Calculated properties

O₃ adsorbed on the clean GaN(101̄0) surface, adsorbed without dissociation, 1.01/nm²
functional: ωB97M-V//r2SCAN+rVV10
remark: not checked against measurements; at best metastable, as a reacted form is lower in r2SCAN+rVV10
adsorbate binding energy Eb (more negative = stronger binding): -2.93 eV

CH3C(CH)N adsorbed on Co/Si-terminated CoSi(100)
functional: r2SCAN+rVV10//rev-vdW-DF2
remark: the same calculation in rev-vdW-DF2 missed its lab check; the slab's lower magnetic state isn't used
E_form (ref. CH₄(g), NH₃(g), H₂(g)): 3.22 eV

gaseous Al2Cl6, name: aluminium trichloride dimer
functional: binary-encounter-Bethe (BEB) theory on Hartree-Fock orbitals with an ωB97M-V threshold
remark: not checked against measurements
total electron ionization cross section at 100 eV: 20.7 Å²
total electron ionization cross section at 200 eV: 16.0 Å²
total electron ionization cross section at 500 eV: 9.16 Å²
total electron ionization cross section at 1000 eV: 5.49 Å²

hexagonal lanthana [P3̄m1, trigonal], N_O-Vac_La associate, charge +2, on the O site with 4 La at 2.37 to 2.45 Å, atom: O with 3 La at 2.28 to 2.32 Å, 2.5 Å from the defect
functional: r2SCAN ΔSCF
remark: such values missed their lab check
O 1s core-level shift relative to the same site in the perfect crystal: -0.30 eV
O 1s core-level shift with respect to the site-averaged pristine bulk value: -0.17 eV
initial-state term of ΔEB(O 1s) (defective minus perfect crystal, same site): -0.27 eV
final-state term of the O 1s CLS (referenced to the equivalent site in the defect-free bulk): -0.03 eV

the gas-phase reaction WF6 + H2 → WHF5 + HF
functional: transition-state theory on PBE0-D3(BJ)
remark: not checked against measurements
lg(k′/s⁻¹) at 200 °C and 100 Pa coreactant partial pressure, pseudo-first-order: -14.6
lg(k′/s⁻¹) at 300 °C and 100 Pa coreactant partial pressure, pseudo-first-order: -11.2
lg(k′/s⁻¹) at 400 °C and 100 Pa coreactant partial pressure, pseudo-first-order: -8.9

2H-WSe2 [P63/mmc], Sn on Se's site, with the pure elements as reservoirs
functional: rev-vdW-DF2 with HSE06 band edges
remark: not checked against measurements
defect formation energy with EF halfway between the VBM and CBM: 2.95 eV
most stable charge state with the Fermi level at midgap: -1 e

P-doped amorphous SiO2 (PSG) with eight Si atoms for every P atom (simulation cell Si₃₂P₄O₇₄), reaction Si-O + HCl → Si-Cl + H-O of one molecule with one Si-O bond, bond with the minimum transition-state energy among those sampled
functional: rev-vdW-DF2 on r2SCAN+rVV10 geometries
remark: barely checked against measurements; the glass is a bond-switching model; probably about 0.2 eV too low, to judge by coupled cluster on molecules
transition-state energy above the molecule's lowest state beside the bond: 0.92 eV

underdense amorphous InGaZnO₄ of density 5.53 g/cm³, O atom (neighbours Ga at 1.84 Å (which has 5 O), In at 2.10 Å (5 O), In at 2.15 Å (6 O)), sample 2, generated by quenching, no defect introduced, smeared by 1 eV, energy axis anchored to the peak position measured for ZnO
functional: r2SCAN with a full core hole
remark: such values missed their lab check; a learned potential made the glass
5th peak energy in O K-XANES (of 5 peaks): 547.0 eV